DFT results

Formula; Space group; Case; Theory; Remark; Result
rhombohedral Y2Ni15Cu2; R-3m, #166; -; DFT (r2SCAN); -; "shear modulus 78 GPa; Young modulus 203 GPa"
Zn16HfTi7O32; C2/m; (22-1) surface; DFT (r2SCAN); may be polar; surface energy γ 1.45 J/m2
BaNd2Cr2O7; I4/mmm; -; DFT (r2SCAN); -; "elongation of the equilibrium crystal habit 1; flatness of the equilibrium crystal habit 1.2; Wulff area ratio A_{hkl}/A_total for the dominant form 47 %; Wulff-shape surface energy Σγ_hkl A_hkl/ΣA_hkl 1.31 J/m2; formation energy E_f of 5 nm NPs -2.967 eV/atom; sphericity Ψ of the equilibrium particle shape 0.90"
orthorhombic KSnO(AsO4); Pna21, #33; -; DFT (r2SCAN); -; formation energy from the elements -1.78 eV/atom
tetragonal ZnBeGe2N4; I-4, #82; Re dopant on a Ge site (ReGe); the study of a defect (r2SCAN, against HSE06's band edges); -; "E_form (mid-gap Fermi level, growth conditions favoring the defect) 3.33 eV; formation energy of the defect on its preferred site (Fermi level at midgap, most favourable chemical potentials) 3.26 eV"
orthorhombic Er2(CN2)NBr; Cmmm, #65; (201) face; band alignment in G0W0 (on r2SCAN's bands); 4f levels left out; "ionization energy (G0W0) 5.55 eV; electron affinity from one-shot GW 2.23 eV; E_CBM − E(H⁺/H₂) at pH 7 (G0W0, vacuum energy scale) 1.80 eV; hole driving force for water oxidation (G0W0, pH 7) 0.29 eV; G₀W₀ minimum band-edge margin for overall water splitting at neutral pH on the lowest-energy surface 0.29 eV"
tetragonal Hg2GeTe4; I-42m, #121; neutral Te vacancy defect (VTe), tellurium-rich environment; r2SCAN+rVV10; -; formation enthalpy 1.21 eV
hexagonal PrPdIn; P-62m, #189; -; DFT (r2SCAN); -; "shear modulus 27 GPa; Young modulus 72 GPa"
hexagonal BaPd3Ag2; P6/mmm, #191; (20-21) face; DFT (r2SCAN); -; WF 3.64 eV
monoclinic Al2Si2O7; P21/c, #14; -; DFT (r2SCAN); -; high-frequency dielectric constant ε_∞ (r2SCAN) 2.75
tetragonal Na2SnBi; P4/mmm, #123; (111) face; r2SCAN+rVV10; -; WF 3.39 eV
orthorhombic HfMoTc; Cmcm, #63; (010) face; DFT (r2SCAN); -; WF 4.44 eV
orthorhombic TiV2C; Cmcm, #63; (011) face; DFT (r2SCAN); -; surface energy γ 2.78 J/m2
rhombohedral Ni15O16; R-3m, #166; -; DFT (r2SCAN); the magnetic order is undecided; "largest site-resolved magnetic moment 1.59 μ_B; magnetization 0.00 T; magnitude of the spin polarization at the Fermi level 100 %; lowest energy among non-FM spin configurations, referenced to FM -127 meV per magnetic atom"
SrGa4O7; C2/c; interstitial N; DFT (r2SCAN); -; N-induced change in net cell magnetic moment (one atom added) 1 μ_B
tetragonal V4Zn5; I4/mmm, #139; face: (0 0 1); a learned potential, on slabs that it relaxed and DFT didn't; -; "average surface energy of the equilibrium crystal shape from slabs relaxed with a machine-learned potential rather than DFT 2.02 J/m2; fractional contribution of the dominant facet family to the Wulff surface area, using MLFF-relaxed rather than DFT-relaxed slabs 30 %; flatness of the Wulff construction from slabs optimized with a machine-learned interatomic potential and not with DFT 1; equilibrium morphology elongation (slabs optimised with an ML potential, not with DFT) 1.14; Wulff shape sphericity (MLIP-relaxed slabs, no DFT relaxation) 0.95; relative area of the {001} form in the equilibrium morphology (slabs optimised with a machine-learning force field, not by DFT) 5.2 %"
orthorhombic PuNi2Ga; Pmma, #51; -; r2SCAN+rVV10; -; net magnetic moment μ 0.00 μB/atom
CuGa5Se8; P-42m; -; DFT (r2SCAN); -; calculated E_gap 0.80 eV
cubic double perovskite Ba2ScTaO6; -; -; DFT (r2SCAN); -; "ρ 7.09 g/cm³; energy relative to competing phases -103 meV per atom; cohesive energy 6.81 eV/atom"
Cu7PS6; P213; -; DFT (r2SCAN); -; "ρ 4.99 g/cm³; energy relative to competing phases 46 meV per atom; cohesive energy 3.72 eV/atom"
monoclinic La2MgIrO6; P21/c, #14; -; DFT (PBEsol); -; incompressibility 159 GPa
tetragonal Cu15CdGa4; P4/mmm, #123; (115) face; DFT (r2SCAN); -; WF 4.78 eV
monoclinic Sc5HfC4; C2/m, #12; (100) face; r2SCAN+rVV10; -; WF 3.50 eV
monoclinic HfTaSe4; C2/m, #12; -; r2SCAN+rVV10; -; "energy barrier for interlayer sliding 2.63 meV/Å^2; interlayer sliding barrier (at the harder gap if there are two) 2.63 meV/Å^2"
monoclinic Ca5Pd2; C2/c, #15; (100) face; DFT (r2SCAN); -; r2SCAN-calculated hydrogen adsorption energy ΔE_H -0.62 eV
cubic Mn6FeSnN2; Fm-3m, #225; -; DFT (r2SCAN); -; "largest site-resolved magnetic moment 2.99 μ_B; magnetization 2.07 T; magnitude of the spin polarization at the Fermi level 37 %; lowest energy among non-FM spin configurations, referenced to FM 16 meV per magnetic atom"
tetragonal Ti2Si; I4/mcm, #140; (312) face; DFT (PBEsol); -; WF 3.96 eV
cubic Al8Sb7N; F-43m, #216; -; DFT (PBEsol); -; average volume per atom 25.9 Å³/atom
orthorhombic RbInH2; Cmcm, #63; -; hybrid DFT (HSE06); -; calculated E_gap 1.53 eV
orthorhombic Nb3SiC; Cmcm, #63; Si self-interstitial (Si_i); DFT (r2SCAN); -; Si-induced change in net cell magnetic moment (one atom added) 0.00 μ_B
hexagonal ScNbN2; P63/mmc, #194; -; hybrid DFT (HSE06); -; calculated E_g (direct) 0.43 eV
Ta3W; Immm; (001) surface; DFT (r2SCAN); -; surface energy γ 2.89 J/m2